First-principles data

According to BLYP, SnVTi2 (space group #63) (at the lattice parameters of Ti2NbSn) has an electronic DOS in a window of about ±0.2 eV centered on the Fermi energy of 1.122 states/eV per atom.

According to vdW-DF, Cu5Zn2Ga (space group I4/mmm) has an electronic DOS in a window of about ±0.2 eV centered on the Fermi energy of 0.272 states/eV per atom.

At the PBEsol+D3 level, Au4AgBa2Sb3 (space group #115) (+2.25% strain applied along the [110] axis) shows an electronic DOS in a window of about ±0.2 eV centered on the Fermi energy of 0.288 states/eV per atom.

At the WC level, Pt7Pd2 (space group P-62m) shows an electronic DOS in a window of about ±0.2 eV centered on the Fermi energy of 1.863 states/eV per atom.

According to r2SCAN+SOC, Hf3Ti2In3 (space group Immm) has an electronic DOS in a window of about ±0.2 eV centered on the Fermi energy of 0.742 states/eV per atom.

At the MS2 level, AgZrGe (space group #129) shows an electronic DOS in a window of about ±0.2 eV centered on the Fermi energy of 0.366 states/eV per atom.

According to HSE06, Au3Cr (space group #221) (-1% isotropic strain within the (001) plane) has an electronic DOS in a window of about ±0.2 eV centered on the Fermi energy of 0.240 states/eV per atom, a degree of spin polarisation around EF of -31.51 % and a maximum spin magnetic moment on a single atom of 4.145 μB.

At the r2SCAN level, In4NSb3 (space group I222) (at 8 GPa) (remark: doubtful: the k-mesh, or the interpolation on it, may be too coarse) shows an electronic DOS in a window of about ±0.2 eV centered on the Fermi energy of 0.396 states/eV per atom.

At the TPSS level, InPt2 (space group #194) (-1% isotropic strain within the (0001) plane) shows an electronic DOS in a window of about ±0.2 eV centered on the Fermi energy of 0.274 states/eV per atom.

At the r2SCAN level, Bi3PtNi (space group #11) (P = 2 GPa) shows an electronic DOS in a window of about ±0.2 eV centered on the Fermi energy of 0.468 states/eV per atom.

At the BLYP level, ScTiMn4 (space group F-43m) (spins up-up-down-down) (remark: doubtful: the cell isn't fully relaxed) shows an electronic DOS in a window of about ±0.2 eV centered on the Fermi energy of 1.432 states/eV per atom, a maximum spin magnetic moment on a single atom of 0.647 μB and an energy difference ΔE with respect to the FM-initialised solution of 13.11 meV per Mn atom.

According to TM, AgAuTi (space group #107) has an electronic DOS in a window of about ±0.2 eV centered on the Fermi energy of 0.488 states/eV per atom, a Fermi-surface average of vF of 2.933 10⁵ m/s, a degree of spin polarisation around EF of 38.81 % and a maximum spin magnetic moment on a single atom of 0.399 μB.

At the r2SCAN level, SnGa2BaO6 (space group #123) shows an electronic DOS in a window of about ±0.2 eV centered on the Fermi energy of 0.301 states/eV per atom.

At the HSE06 level, NbS (space group #187) (+2% isotropic strain within the (10-10) plane) shows an electronic DOS in a window of about ±0.2 eV centered on the Fermi energy of 0.528 states/eV per atom, a Fermi-surface average of vF of 6.784 10⁵ m/s, a ΔE vs. the undeformed cell of 14.27 meV/atom and an average in-plane stress (σxx + σyy)/2 (tensile > 0) of 7.426 GPa.

At the HSE06 level, alpha-YC2 shows an electronic DOS in a window of about ±0.2 eV centered on the Fermi energy of 0.217 states/eV per atom and a Fermi-surface average of vF of 10.67 10⁵ m/s.

At the vdW-DF3-opt2 level, HgPb3Te4 (space group #123) shows an electronic DOS in a window of about ±0.2 eV centered on the Fermi energy of 0.440 states/eV per atom.